formula; space group; case; method; remark; result
rhombohedral Sr3Sc4O9; No. 146; -; rigid-ion Morse (force field); "doubtful; without LO-TO splitting"; top zone-centre optical mode 810 cm^-1
orthorhombic NbGeO4; No. 65; (001) biaxial strain, ε = -1%; r2SCAN meta-GGA; -; volume per atom 10.4 A^3/atom